DFT results

formula; symmetry; functional; mean distance from As to its nearest neighbour [Å]
Sr2AlGeAs; P21/m; r²SCAN; 2.365